Computed values

With r2SCAN, we obtain for SrMg2Ni2 (I4/mmm) a N(EF) of 0.51 per eV per atom.
With r2SCAN+rVV10, we obtain for Bi2AsSe (R-3m) a N(EF) of 0.48 per eV per atom.